Q: What does PET-MAD-S 1.6 (machine-learned potential) give for HfTiGe (No. 189) (-1% [11-20] uniaxial strain)?
A: The ΔE vs. the undeformed cell is 0.806 meV/atom and the longitudinal stress in uniaxial tension (+) or compression (−) is -1.518 GPa.

Task: estimate the PBEsol+DMFT result for Ti4O5 (I4/m) (+2% biaxial strain in the (100) plane).
Answer: largest screened d-shell local moment in the paramagnetic phase 0.225 μB, largest instantaneous d-electron local moment 1.447 μB and m*/m_band 1.378

Task: estimate the PBEsol result for CrAu3 (No. 194) (90° spiral magnetic order).
Answer: average nearest-neighbor distance ⟨dNN⟩ 2.819 angstrom

Task: estimate the r2SCAN result for MgHg2ZnTe4 (No. 82) (in the CdHg2ZnTe4 lattice).
Answer: calculated E_gap 0.92 eV

Task: estimate the HSE06+D3(BJ) result for C4H20B4Br2N2O6 (P-1) (at 3 GPa).
Answer: compression modulus 29 GPa

Q: What does PBEsol give for GeV5C5Sn (No. 25)?
A: The density of electronic states g(E) within roughly 0.4 eV on either side of the Fermi level is 0.798 states/eV per atom, the DOS spin polarization near EF is 12.07 % and the highest spin magnetic moment among all atomic sites is 0.986 μB.

Q: What does GFN1-xTB (tight binding) give for AlB4N5 (I-4)?
A: The minimum optical phonon frequency ω_min at the Γ point (imaginary modes negative) is 383.3 cm⁻¹.

Task: estimate the r²SCANh result for CN6O (No. 62) (at 3 gigapascals).
Answer: threshold energy for strong absorption (10 per micrometer) 4.588 eV, R at 589 nm 11.30 %, refractive index at a wavelength of 589 nm 2.013, extinction coefficient κ (λ = 589 nm) 0.000, refractive index at a wavelength of 193 nm 1.672 and extinction coefficient κ (λ = 193 nm) 0.408

When unstrained Se (trigonal, P3121) is measured, the hole mass is 1.4 m_e (density-of-states).
Task: estimate the rev-vdW-DF2 result for Se (selenium) (No. 20) (-1% [010] uniaxial strain).
Answer: directionally averaged hole effective mass (harmonic mean) 0.759 m0, ΔE vs. the undeformed cell 0.058 meV/atom and longitudinal stress in uniaxial tension (+) or compression (−) -0.062 GPa

Task: estimate the PET-OMat-S (machine-learned potential) result for Ge8S3Se4Te (No. 123).
Answer: ΔHf -0.16 eV/atom

Task: estimate the HSE06 result for C4H12Cl2CoN20 (No. 104) (at 16 gigapascals) (remark: doubtful).
Answer: directionally averaged hole effective mass (harmonic mean) 0.921 m0

Task: estimate the HSE06+D3(BJ) result for C13H16Ru (No. 2) (remark: doubtful: the cell isn't fully relaxed).
Answer: minimum optical phonon frequency ω_min at the Γ point (imaginary modes negative) 27.58 cm⁻¹

Q: What does rVV10 give for Ge4H6Cl10Si4 (No. 2) (remark: doubtful)?
A: The directionally averaged hole effective mass (harmonic mean) is 1.500 m0.

Q: What does PBEsol give for IrTl2BiO8 (No. 65) (remark: doubtful)?
A: The volume is 13.7 A^3/atom.

Q: What does PBEsol give for Ta7Pd6 (No. 166)?
A: The calculated E_gap is 0.00 eV.

Q: What does AM05 give for NaRhF6 (R-3)?
A: The DOS spin polarization near EF is -99.91 % and the highest spin magnetic moment among all atomic sites is 1.116 μB.